DFT results

In2GaAlSb4 (I-4) by r2SCAN (remark: doubtful) → ⟨ε_∞⟩ 13.82, zero-frequency electronic refractive index (directional average) 3.718